{"compound": "EuNbN2", "space_group": "R-3m", "method": "PBEsol, quasi-harmonic to first order", "average α_L (PBEsol, 300–1000 K) [ppm/K]": 9.7, "α_L (directional mean, 300 K, PBEsol) [ppm/K]": 8.5, "Grüneisen γ (PBEsol, 300 K)": 1.95}
{"compound": "Pd15Al16", "space_group": "Fm-3m", "method": "r2SCAN", "formation energy per atom [eV atom⁻¹]": -0.87}
{"compound": "ZrOSe", "space_group": "P4/nmm", "method": "DD-r2SCANH with spin-orbit coupling", "DD-r²SCANH direct–fundamental gap difference E_g,dir − E_g [eV]": 0.00}
{"compound": "CaMg2GaN3", "space_group": "Cm", "method": "r2SCAN", "mass density [g/cm^3]": 3.67, "energy of cohesion [eV atom⁻¹]": 4.07}
{"compound": "Na4P2S6", "space_group": "C2/m", "method": "r2SCAN+rVV10", "formation energy per atom [eV atom⁻¹]": -1.01}
{"compound": "MoSi2-type FeAl2", "space_group": "I4/mmm", "method": "r2SCAN", "maximum on-site magnetic moment [Bohr magnetons]": 0.91, "J_s [T]": 0.00, "absolute DOS spin polarization at E_F [%]": 0.0, "energetic preference for ferromagnetism over the lowest-lying alternative ordering [meV per magnetic atom]": -17}
{"compound": "TlAgSe", "space_group": "Pnma", "method": "r2SCAN+rVV10", "m*_DOS,e [m_e]": 0.65, "lightest principal electron mass [m_e]": 0.20, "electron effective mass in the heaviest direction [m_e]": 0.45, "energy separation to the next conduction band at the CBM [eV]": 0.00, "DOS effective mass m_d* for holes [m_e]": 1.63, "lowest hole effective mass in any crystal direction [m_e]": 0.53}
{"compound": "SnGeO3", "space_group": "R-3", "method": "r2SCAN", "V/N [Å^3/atom]": 15.4}
{"compound": "Na3As-type Na3P", "method": "r2SCAN", "formation energy per atom [eV atom⁻¹]": -0.48, "experiment": "formation enthalpy -32 kcal/mol (Na3As type)"}
{"compound": "KGeAs", "space_group": "R3m", "method": "r2SCAN+rVV10", "V/N [Å^3/atom]": 26.9}
{"compound": "SrH2", "space_group": "Fm-3m", "method": "HSE06", "theoretical energy gap [eV]": 1.79}
{"compound": "TlBaI3", "space_group": "Pnma", "method": "r2SCAN+rVV10", "V/N [Å^3/atom]": 42.3}
{"compound": "CaMg2SbN", "space_group": "P4/mmm", "method": "r2SCAN", "magnetic moment [μ_B/atom]": 0.00}
{"compound": "SrSn2As2", "space_group": "R-3m", "system": "temperature: 600", "method": "a constant relaxation time in r2SCAN with spin-orbit coupling", "intrinsic (undoped) thermoelectric power at 600 K [μV/K]": -83}
{"compound": "TlPd3O4", "space_group": "Fm-3m", "method": "r2SCAN+rVV10", "V/N [Å^3/atom]": 13.8}
{"compound": "Y2WSiO8", "space_group": "I-4", "system": "temperature: 300", "method": "self-consistent phonons (a learned potential corrected by r2SCAN, on DFT's structure as the potential relaxed it when warm)", "lowest temperature of dynamical stability from SCPH with an r2SCAN-corrected MLIP [K]": 590}
{"compound": "GeSiAs2O7", "space_group": "P1", "system": "gap: G0W0", "method": "the Bethe-Salpeter equation (on r2SCAN's bands, from G0W0's gap)", "theoretical first bright exciton energy (based on the G0W0 gap) [eV]": 6.05}
{"compound": "Na2Mg2Br3Cl3", "space_group": "R3", "system": "compare: mixture", "method": "LDA against the same mixture", "energy above the competing phase assemblage in the local-density approximation [meV per atom]": 50}
{"compound": "YCuS2", "space_group": "Pnma", "method": "r2SCAN, averaged at 300 K", "⟨m_h*⟩ [m_e]": 1.35}
{"compound": "LiSbF6", "space_group": "R-3", "method": "r2SCAN", "magnetic moment [μ_B/atom]": 0.00}
{"compound": "Pb3(CN2)S2", "space_group": "C2/m", "method": "r2SCAN+rVV10", "magnetic moment [μ_B/atom]": 0.00}
{"compound": "Mg2Rh3Al2", "space_group": "P4/mmm", "method": "r2SCAN", "theoretical energy gap [eV]": 0.00}
{"compound": "Na2O2", "space_group": "P4/mbm", "method": "r2SCAN+rVV10", "magnetic moment [μ_B/atom]": 0.00}
{"compound": "SnBrF", "space_group": "P4/nmm", "method": "HSE06+D3", "theoretical direct gap E_g^dir [eV]": 2.87, "mass density [g/cm^3]": 5.78, "energy relative to the most stable decomposition products [meV per atom]": 28}